{"formula": "LiBaBi", "sg": "P63/mmc", "xc": "DFT-HSE06", "volume [Å³ per atom]": 33.3}
{"formula": "SnAg2S2Se", "sg": "#36", "xc": "r2SCAN+D3(BJ)", "volume [Å³ per atom]": 25.1}
{"formula": "Mg4N2HF", "sg": "#74", "xc": "PET-MAD-S 1.6 (machine-learned potential)", "volume [Å³ per atom]": 11.0}
{"formula": "Nb2Hf2C3", "sg": "#12", "xc": "PET-OMat-S (machine-learned potential)", "volume [Å³ per atom]": 13.6}
{"formula": "TlBa2PCl2", "sg": "#187", "xc": "DFT-PBEsol", "volume [Å³ per atom]": 33.3}
{"formula": "CdZn3Pt4La3", "sg": "#8", "xc": "PET-OMAD-S (machine-learned potential)", "volume [Å³ per atom]": 20.6}
{"formula": "PdK2H3Br", "sg": "#38", "xc": "DFT-PBEsol", "volume [Å³ per atom]": 18.3}
{"formula": "BeHg3S4", "sg": "P-43m", "xc": "DFT-r2SCAN", "volume [Å³ per atom]": 22.6}